formula, space group, theory, result
ordered Sn0.5Ge0.5Se0.125S0.375Te0.5, "Cm, No. 8", r²SCAN+rVV10, density 5.610 g/cm³; mean distance to the nearest neighbour 2.652 Å; lattice constant a 9.397 Å; lattice constant b 8.095 Å; lattice constant c 12.19 Å; β of the conventional cell 112.1 °
HfAuIn, "I4/mmm, No. 139", PBEsol, density of states within about 0.2 eV of the Fermi level 0.293 states/eV per atom; shear modulus (Hill average) 37.48 GPa; Young's modulus (Hill average) 100.2 GPa; elastic constant C11 139.2 GPa; elastic constant C12 72.05 GPa; elastic constant C13 85.05 GPa